Simulation summary

formula	space group	system	functional	result
Se2 Ti1	-	2D form	DFT (PBEsol)	work function 5.34 eV
Ba3Hf2TiO9	P-3m1	-	DFT (PBEsol)	me* 0.64 m_0